Relaxed structures from a DFT study of these cases:
- bulk polar (Pca21) Hf0.5Zr0.5O2; ordered alloy, stress-free
- bulk bcc W; stress-free
- a shorted capacitor of polar (Pca21) Hf0.5Zr0.5O2 (001) between W(110) electrodes; 8 cation planes thick, ordered alloy, bcc W strained to fit the film, abrupt single-domain model

They can include metastable forms, forms that only their symmetry keeps from distorting, and reference structures, such as a clean host or a free molecule. Many lattices were held, and may come from another functional. Learned potentials proposed many of the starting structures, and made any amorphous part.

A periodic stack of film and electrode (1 H, 24 Hf, 96 O, 55 W and 24 Zr atoms), relaxed in r2SCAN+rVV10 with its third lattice vector free:
200
Lattice="5.2453 0 0 0.0046 15.1053 0 -0.3773 3.5708 31.7381" pbc="T T T"
Hf 5.113 10.018 0.062
O 3.292 0.914 0.529
O 0.73 6.647 0.576
O 0.704 1.577 0.724
O 3.408 10.998 0.658
O 3.404 5.981 0.789
O 0.824 11.632 0.792
O 1.406 8.997 1.11
O 4.051 13.645 1.139
O 1.445 14.125 1.113
O 3.948 3.499 1.159
O 1.295 4.089 1.18
O 4.033 8.613 1.192
Hf 0.155 7.599 2.449
Hf 0.152 2.613 2.468
Zr 2.781 4.92 2.521
Zr 2.768 9.996 2.476
Hf 0.165 12.676 2.47
Zr 2.772 15 2.535
O 4.531 0.895 3.123
O 1.918 1.629 3.148
O 1.911 6.653 3.135
O 4.557 5.93 3.203
O 4.548 10.982 3.163
O 1.924 11.7 3.193
O 3.864 3.554 3.732
O 1.215 3.967 3.735
O 3.836 8.612 3.709
O 1.187 8.997 3.681
O 3.853 13.633 3.724
O 1.21 14.055 3.702
Zr 2.437 2.587 5.024
Hf 5.068 4.927 5.024
Zr 2.442 7.619 5.001
Hf 5.065 9.956 4.994
Zr 2.444 12.641 5.032
Hf 5.064 15.002 5.004
O 3.287 0.844 5.628
O 3.29 5.889 5.65
O 0.655 1.611 5.669
O 0.672 6.641 5.687
O 3.306 10.924 5.662
O 0.663 11.672 5.68
O 1.369 9.007 6.24
O 1.36 14.042 6.242
O 4.003 3.549 6.261
O 1.361 3.969 6.262
O 4.013 8.582 6.251
O 4.015 13.625 6.254
Hf 0.156 2.604 7.535
Zr 2.778 4.947 7.545
Hf 0.166 7.64 7.533
Zr 2.789 9.967 7.543
Hf 0.159 12.663 7.531
Zr 2.781 15.005 7.534
O 1.936 1.646 8.148
O 4.567 5.917 8.185
O 1.936 6.683 8.174
O 4.562 10.946 8.199
O 1.941 11.713 8.151
O 4.562 15.983 8.178
O 3.863 3.561 8.781
O 1.216 3.98 8.782
O 3.87 8.586 8.791
O 1.224 9.018 8.792
O 3.862 13.625 8.777
O 1.219 14.045 8.772
Hf 5.064 14.991 10.042
Zr 2.443 2.592 10.053
Hf 5.064 4.937 10.054
Zr 2.44 7.632 10.08
Hf 5.06 9.953 10.068
Zr 2.444 12.649 10.058
O 0.649 1.624 10.676
O 3.278 5.879 10.667
O 0.653 6.666 10.705
O 3.279 10.904 10.679
O 0.649 11.694 10.68
O 3.285 15.948 10.666
O 3.997 3.553 11.302
O 1.359 3.977 11.298
O 3.999 8.575 11.331
O 1.352 9.017 11.341
O 4.004 13.614 11.298
O 1.356 14.043 11.296
Hf 0.158 2.597 12.543
Zr 2.784 4.947 12.58
Hf 0.175 7.638 12.597
Zr 2.8 9.975 12.61
Hf 0.163 12.654 12.561
Zr 2.788 14.992 12.566
O 1.936 1.645 13.149
O 1.97 11.749 13.132
O 4.605 5.866 13.163
O 1.973 6.715 13.166
O 4.61 10.894 13.174
O 4.578 15.963 13.179
O 3.879 3.526 13.833
O 1.232 3.968 13.813
O 3.872 13.599 13.819
O 1.222 14.053 13.827
O 3.902 8.559 13.869
O 1.255 9.028 13.905
Hf 5.053 4.888 15.048
Zr 2.425 2.528 15.058
Zr 2.441 7.641 15.128
Hf 5.053 9.961 15.118
Zr 2.404 12.692 15.081
Hf 5.034 14.994 15.067
O 3.238 10.904 15.544
O 3.289 5.858 15.576
O 0.64 6.668 15.617
O 0.633 11.722 15.593
O 3.224 15.881 15.605
O 0.614 16.714 15.703
O 1.332 3.866 16.336
O 3.932 3.577 16.404
O 3.931 8.661 16.411
O 3.967 13.583 16.371
O 1.258 14.103 16.395
O 1.291 8.948 16.548
Hf 0.012 7.498 17.527
Hf 0.108 2.628 17.57
Zr 2.692 4.92 17.563
Zr 2.75 10.13 17.551
Hf 0.166 12.686 17.564
Zr 2.817 14.824 17.648
O 4.737 10.805 17.906
O 2.118 12.059 17.861
O 0.754 5.661 17.98
O 3.336 6.799 18.007
O 4.117 16.271 18.069
O 1.475 16.355 18.452
W 0.722 5.341 19.981
W 3.2 6.802 20.031
W 4.893 10.796 19.973
W 2.125 12.281 19.966
W 1.331 2.639 20.132
W 1.535 14.978 20.145
W 4.063 16.355 20.122
W 3.648 3.987 20.157
W 4.446 13.611 20.152
W 0.26 8.14 20.292
W 2.583 9.489 20.287
W -0.22 3.316 22.299
W 2.155 4.699 22.286
W 4.536 6.047 22.31
W 1.663 7.388 22.334
W 4.042 8.816 22.347
W 1.178 10.232 22.335
W 3.563 11.569 22.304
W 0.695 12.902 22.285
W 3.067 14.29 22.302
W 0.228 15.679 22.315
W 2.619 17.037 22.327
W 3.568 3.991 24.509
W 0.704 5.353 24.51
W 3.102 6.743 24.504
W 0.235 8.131 24.511
W 2.595 9.504 24.529
W -0.263 10.874 24.526
W 2.142 12.25 24.513
W 4.529 13.617 24.513
W 1.657 14.978 24.524
W 4.046 16.358 24.535
W 1.193 17.73 24.515
W 2.126 4.669 26.703
W 4.53 6.057 26.682
W 1.651 7.421 26.696
W 4.026 8.814 26.74
W 1.175 10.195 26.741
W 0.695 12.905 26.725
W 3.083 14.28 26.727
W 2.615 17.046 26.746
W -0.26 3.311 26.768
W 3.558 11.529 26.76
W 0.237 15.699 26.753
W 3.527 4.074 28.84
W 3.038 6.64 28.783
W 0.274 8.158 28.779
W 1.757 14.942 28.796
W 4.586 13.636 28.862
W 0.629 5.357 28.982
W 2.617 9.418 28.974
W 4.899 10.732 29
W 2.088 12.11 28.962
W 4.046 16.247 29.01
W 1.181 17.827 28.955
O 1 13.578 30.228
O 3.839 12.308 30.322
O 3.01 17.806 30.373
O 0.241 6.972 30.492
O 2.869 7.875 30.498
O 0.233 16.93 30.567
Zr 1.932 6.324 31.616
Zr 2.081 16.193 31.635
H 2.354 3.921 31.694
Hf 4.603 8.528 31.653
Zr 2.137 11.12 31.723
Hf 4.775 18.586 31.652
